1. Fe$_2$AlB$_2$ [No. 65], point defect H$_{i}$: r²SCAN H–host binding energy for a single guest atom -0.67 eV, volume change on inserting one H atom 2.5 Å³, Δμ$_{tot}$ of the cell upon incorporation of a single H atom 0.46 Bohr magnetons
2. B2 ScPt [Pm-3m], (110) surface: r²SCAN specific surface energy 1.27 J m⁻²
3. BaAlSi [No. 129]: PBE mean atomic volume 30.0 Å³/atom
4. C11H9O10 [P-3]: r²SCAN net magnetization 0.00 μB/atom
5. Cu6GaAl [P-6m2], (0001) surface: RPBE RPBE adsorption energy of H -0.13 eV, CH$_3$ adsorption energy (RPBE) 1.05 eV, energy of adsorption of H minus that of CH$_3$ using the Hammer–Hansen–Nørskov revised PBE (RPBE) functional -1.18 eV
6. Ba$_2$Pd [No. 225]: r2SCAN+rVV10 D$_{calc}$ 5.57 g/cc, energy above the convex hull of competing phases 11 meV per atom, cohesive energy E$_c$ 3.37 eV atom⁻¹, D(E$_F$) 0.54 per eV per atom
7. Al2O3: the α-Al2O3(0001) surface with 2 F, 2 O and 2 H added, structure 160831: our DFT code (PBEsol) energy relative to the starting structure -5.43 eV
8. K$_2$BaPo$_2$ [No. 164], (01$\bar{1}$1) slab: r2SCAN+rVV10 specific surface energy 0.26 J m⁻²
9. ZrAu$_2$ [No. 139]: r2SCAN+rVV10 mean atomic volume 18.5 Å³/atom
10. Li$_2$SrO$_2$ [No. 62], gap: HSE06: the Bethe-Salpeter equation (on r2SCAN's bands) BSE-calculated electron–hole binding energy of the lowest-lying spin-singlet exciton 0.653 eV, splitting between the lowest singlet and the lowest bright exciton 299 meV, energy spacing from the lowest singlet exciton (S$_1$) to the first nondark one 299 meV, first bright exciton's total oscillator strength 0.20 per nm³, f$_{osc}$ (first bright exciton, optimal polarization) 0.6 per nm³, ΔE$_{ST}$ 28.6 meV
11. KLaSe$_2$ [No. 166]: r²SCAN formation enthalpy -2.11 eV atom⁻¹
12. RaCuN [Cmcm], (100) surface: r2SCAN+rVV10 workfunction 2.50 eV
13. Lu$_2$BeO$_4$ [No. 62]: r²SCAN formation enthalpy -3.54 eV atom⁻¹
14. 1.4 µm InP region doped to a level of 1.5 × 10¹⁶ per cm³: PBE bands matched to HSE06, with golden-rule ionisation and PBE phonon scattering in an energy-diffusion equation field at which the hole impact ionization coefficient reaches 10⁴ cm⁻¹ 0.392 MV/cm
15. GaAlSiO$_5$ [No. 2]: r²SCAN mean atomic volume 9.6 Å³/atom
16. MoIrPd$_2$ [No. 10]: r²SCAN D$_{calc}$ 14.02 g/cc, energy above the convex hull of competing phases 41 meV per atom, cohesive energy E$_c$ 5.40 eV atom⁻¹, D(E$_F$) 0.86 per eV per atom
17. CaHf$_3$Pd$_2$ [No. 123], (001) slab, another cut: r²SCAN specific surface energy 1.31 J m⁻²
18. AcRhGe [No. 129]: r²SCAN net magnetization 0.00 μB/atom
19. GaAs:Ge ([Ge] = 1×10¹⁴ cm⁻³, ε = +0.3%): VASP (r2SCAN) E$_b$ 28.2 meV, root mean square (RMS) radius 3.53 nm, freeze-out temperature 45.3 K
20. NdThP3Se [P2/m]: r²SCAN mean atomic volume 23.3 Å³/atom
21. Ni2RuZnGa2 [P4/mmm]: r²SCAN mean atomic volume 12.4 Å³/atom
22. Ga$_3$AsTe$_2$ [No. 193]: r²SCAN mean atomic volume 32.0 Å³/atom
23. Mg$_3$AlP$_3$ [No. 14]: r²SCAN formation enthalpy -0.76 eV atom⁻¹
24. SrAl6 [P42/mnm]: r²SCAN net magnetization 0.00 μB/atom
25. Sr$_3$Be$_4$N$_4$Te [No. 125]: r²SCAN mean atomic volume 15.2 Å³/atom
26. GaAs doped with beryllium (10^19.85 cm⁻³) and tellurium (10^18.8 cm⁻³) and annealed at 475 °C following growth at 1000 °C in 10^−1 bar of hydrogen with anion share 0.65: VASP (PBEsol) (remark: in holes, at the solubility limit) log10 of the doping limit in cm⁻³ 20.95
27. MoNiB [No. 63]: r²SCAN formation enthalpy -0.34 eV atom⁻¹
28. PbThSe$_3$ [No. 62], point defect H$_{i}$: the study of a defect (r2SCAN+rVV10, against HSE06's band edges) defect formation energy at mid-gap under the most favorable growth conditions 1.19 eV
29. LuZrSb [P4/nmm]: PBE net magnetization 0.00 μB/atom
30. ThOs$_2$ [No. 227]: PBE D$_{calc}$ 17.66 g/cc, energy above the convex hull of competing phases 6 meV per atom, cohesive energy E$_c$ 7.94 eV atom⁻¹, D(E$_F$) 0.85 per eV per atom
31. LuIrB$_4$ [No. 65], point defect H$_{i}$: r²SCAN H–host binding energy for a single guest atom -1.65 eV, volume change on inserting one H atom 2.9 Å³, Δμ$_{tot}$ of the cell upon incorporation of a single H atom 0.00 Bohr magnetons
32. LaY$_2$Ni$_9$ [No. 166]: r²SCAN net magnetization 0.14 μB/atom